Co₃PdSi₄ (space group R3, #146), constrained to the Co₃NiSi₄ lattice; GGA-PBE; theoretical band gap 0.00 eV
TaVO5 (space group I4mm), at 6 GPa; AM05; theoretical band gap 0.17 eV
B3 ZnO; PBE0@PBE; theoretical band gap 3.16 eV [observed: band gap = 3.27 eV (zinc blende)]
Sr₂InVO₆ (space group Fm3̄m, #225); PBE0; theoretical band gap 3.84 eV
WS₂, 2D sheet, in-plane ε_xx = ε_yy = +2%; HSE06@PBE; theoretical band gap 1.89 eV
SeS (space group P1), P1 order with 33% unlike pairs; r2SCAN+D3(BJ); theoretical band gap 1.28 eV
InGa₂AlSb₄ (space group Pmm2, #25); TPSS; theoretical band gap 0.27 eV
BiAlO3 (space group P63/mmc), on the lattice of InAlO3; PBE+D4; theoretical band gap 1.29 eV
YSc2N3 (space group P4/mmm), +1.5% biaxial strain in the (100) plane, other dimensions held; HSE; theoretical band gap 0.89 eV
Na₂LiF₃ (space group P3̄m1, #164), (0001) in-plane biaxial strain of -1%; GW (G0W0@PBE); theoretical band gap 10.93 eV
Hf₂ZrS₅Se (space group P3m1, #156), (0001) in-plane biaxial strain of +1.5%; optB88-vdW; theoretical band gap 0.80 eV
Zr₂SnPtSe₈, 2D sheet, uniaxial Δa/a_0 = -0.8%, with a the shortest lattice vector; GFN1-xTB (tight binding) (remark: doubtful: the gap is so narrow that the bands may be crossed or inverted); theoretical band gap 0.14 eV